## trisilicon tetranitride, migration of the C interstitial, β-phase, -2 charge state
HSE06 results
remark: this method missed its lab check
E_m along [0 0 1]: 1.87 eV

## nickel monosilicide (Pnma), migration of the C interstitial, orthorhombic
r²SCAN results
E_m along [1 0 0]: 1.01 eV
upper limit of the migration energy for three-dimensional diffusion: 1.17 eV

## gallium(III) phosphide, migration of the In interstitial, zinc-blende, +1 charge state
RPA+ on r2SCAN's orbitals results
barrier to long-range migration in 3D: 1.08 eV

## iridium (Fm-3m), Ir-vacancy-assisted migration of Ir-site vanadium, fcc
r²SCAN results
E_mig for 3D diffusion: 2.50 eV
maximum saddle-point energy of jumps in which the solute moves: 2.00 eV
activation energy for diffusion: 4.27 eV
vacancy formation energy: 1.58 eV
solute–vacancy pair binding energy (negative = repulsive): -0.20 eV

## elemental silicon (Fd-3m), migration of the Zn interstitial, diamond-cubic, neutral
r²SCAN results
E_mig for 3D diffusion: 0.89 eV

## Li2DyZrF8 (I-4), vacancy-mediated Li self-diffusion, ion charge: 1, path: the easiest
HSE06 on a learned potential's paths results
migration barrier E_m: 0.52 eV

## cadmium(II) telluride (F-43m), Cd-vacancy-assisted migration of Cd-site In, zinc-blende, -1 charge state
r²SCAN results
E_mig for 3D diffusion: 1.29 eV
maximum saddle-point energy of jumps in which the solute moves: 1.29 eV

## SiC, Cl migration by the interstitial mechanism, 3C, charge -1
CCSD(T) embedded in RPA+ results
remark: At the lowest form or the saddle a carrier is only weakly bound, and spreads over much of the supercell; The program warned of gap_may_close; The region's orbitals weren't clearly set apart from the rest in both structures, so the two regions may not be alike; The program warned of embedding_orbital_count_uncertain and gap_may_close; this method missed its lab check
barrier to long-range migration in 3D: 1.44 eV

## aluminium oxide (R-3c), migration of the Ga interstitial, corundum, +1 charge state
HSE06 results
E_mig for 3D diffusion: 1.83 eV

## alpha-Sr2VO4 (I4/mmm), vacancy-mediated O self-diffusion, ion charge: -2, path: the easiest
r2SCAN+U on a learned potential's paths results
migration barrier E_m: 0.47 eV

## TiO2 (I41/amd), Ga migration by the interstitial mechanism, anatase, charge +3
HSE06 results
E_mig for 3D diffusion: 0.91 eV

## boron nitride (F-43m), migration of the F interstitial, zinc-blende, +1 charge state
HSE06 results
remark: r2SCAN's barrier changed by +0.38 eV from the smaller supercell to the larger, so it may not be converged in the cell's size
E_mig for 3D diffusion: 2.12 eV

## scandium(III) oxide (Ia-3), Sc-vacancy-assisted migration of Sc-site B, bixbyite, -3 charge state
HSE06 results
E_mig for 3D diffusion: 2.79 eV
maximum saddle-point energy of jumps in which the solute moves: 2.30 eV

## InSbS3 (Pnma), In migration by the vacancy mechanism, charge: 3, path: the easiest
HSE06 on a learned potential's paths results
migration barrier E_m: 1.23 eV

## hafnium dioxide (Pca21), O-vacancy-assisted migration of O-site S, polar orthorhombic, +2 charge state
r²SCAN results
E_m along [0 0 1]: 1.59 eV
maximum saddle-point energy of jumps in which the solute moves: 0.43 eV
upper-bound estimate of the (0 1 0) in-plane migration energy barrier: 1.92 eV
upper limit of the migration energy for three-dimensional diffusion: 2.14 eV

## YF3 (Pnma), Zn migration by the interstitial mechanism, orthorhombic, charge 0
HSE06 results
E_m along [0 1 0]: 0.41 eV

## Fe3PdN (Pm-3m), vacancy-mediated N self-diffusion, path: the easiest
r2SCAN on a learned potential's paths results
migration barrier E_m: 2.79 eV

## TiSi2-type RuAl2, vacancy-mediated Al self-diffusion, path: the easiest
HSE06 on a learned potential's paths results
migration barrier E_m: 0.41 eV

## gallium(III) arsenide (F-43m), migration of the Ge interstitial, zinc-blende, neutral
HSE06 results
E_mig for 3D diffusion: 0.80 eV

## silicon dioxide (P3221), migration of the Fe interstitial, α-quartz, +1 charge state, unpaired electrons: 3
HSE06 results
E_m along [0 0 1]: 0.13 eV

## germanium oxide (P42/mnm), migration of the F interstitial, rutile, -1 charge state
r²SCAN results
E_m along [0 0 1]: 0.10 eV
upper limit of the migration energy for three-dimensional diffusion: 1.50 eV

## SiGe, migration of the Mn interstitial, ordered zinc-blende, +1 charge state, unpaired electrons: 4
RPA+ on HSE06's orbitals results
barrier to long-range migration in 3D: 0.56 eV

## chalcopyrite zinc tin diphosphide (I-42d), vacancy-mediated Zn self-diffusion, ion charge: 2, path: the easiest
r2SCAN on a learned potential's paths results
migration barrier E_m: 1.82 eV

## lanthanum(III) oxide (P-3m1), migration of the Ag interstitial, hexagonal, +1 charge state
r²SCAN results
E_m in the (0 0 1) plane: 0.85 eV
upper limit of the migration energy for three-dimensional diffusion: 1.82 eV